crystal	space group	system	theory	remark	result
UAl2	Fd-3m	Sr substituting for U, 1 in 8	HSE06 hybrid DFT	doubtful: the cells may be in different spin or electronic states, so their differences needn't come from the stated change	density of states within about 0.4 eV of the Fermi level 0.458 states/eV per atom; spin polarisation near the Fermi level 20.56 %; net spin moment of the cell 23.34 μB; largest spin moment on one atom 2.683 μB
MnFe7Pt3Ni3 intermetallic	P4mm	Zn substituting for Fe (site 6 of 7), 14.3% Zn substitution	HSE06 hybrid DFT	-	density of states within about 0.4 eV of the Fermi level 0.370 states/eV per atom; spin polarisation near the Fermi level -42.13 %; net spin moment of the cell 26.77 μB; largest spin moment on one atom 3.917 μB
MgZn5SSe5	Cm	Sb substituting for Zn (site 1 of 5), 1 in 15	r2SCAN meta-GGA	-	substitution energy 3.23 eV
Ag7InSn2 intermetallic	C2/m	-	GAM	-	density of states within about 0.4 eV of the Fermi level 0.317 states/eV per atom; energy of mixing from Ag7Sn3 and Ag7In3 in the C2/m structure 1.461 meV/atom
Zr4Se2TeS5	Cm	-	r2SCAN+D3(BJ)	-	electron effective mass 0.48 m_e
Ba2SrMnS6 (barium strontium manganese sulfide)	Fm-3m	-	DFT (PBEsol)	-	density of states within about 0.4 eV of the Fermi level 0.766 states/eV per atom; spin polarisation near the Fermi level 4.49 %; largest spin moment on one atom 2.634 μB
TmPt3 intermetallic	Pm-3m	(111) slab, 4.7 Å slab	DFT (PBEsol)	-	surface energy 1.62 J/m2
PtCoO2 delafossite	-	Mg substituting for Pt, on 1 of 7 sublattice sites	DFT (PBEsol)	-	density of states within about 0.4 eV of the Fermi level 0.204 states/eV per atom